First-principles data

compound & space group & system & lab value & method & remark & formation energy [eV/atom] \\
\hline
CrSe$_{2}$Te$_{4}$W$_{2}$ & P3m1 & FM ordering & - & r²SCAN & doubtful: it includes the strain energy of another functional's geometry & -0.20 \\
NiSiSm & I4$_{1}$md & - & - & MACE-MPA-0 (machine-learned potential) & - & -0.75 \\
Rh6Pt & C2/m & - & - & PET-OMat-S (machine-learned potential) & - & -0.02 \\
neptunium tribromide & P6$_{3}$/m & - & formation enthalpy -725 kJ/mol (hexagonal, 298 K) & r²SCAN & - & -2.09 \\
Co$_{2}$MoSi$_{4}$W$_{2}$ & P3m1 & - & - & HSE06 & - & 0.12 \\
PbAl2S4 & I422 & - & - & HSE06 & - & -1.03 \\
AlAs$_{3}$In$_{3}$N & P3m1 & - & - & rev-vdW-DF2 & doubtful: it includes the strain energy of another functional's geometry & -0.07 \\
cobalt metagermanate & R32 & FM ordering & - & RPA@r2SCAN & - & -1.53 \\
BiCl$_{6}$Cu$_{2}$Tl & R-3 & - & - & r²SCAN & - & -0.91 \\
SnGeSe2 & P4/mmm & - & - & SevenNet-l3i5 (machine-learned potential) & - & -0.30 \\
Ti4Ru8SnGe3 & Pm-3m & - & - & r2SCAN-L & - & -0.64 \\
tungsten diboride & R-3m & - & - & PET-OMat-S (machine-learned potential) & - & -0.32 \\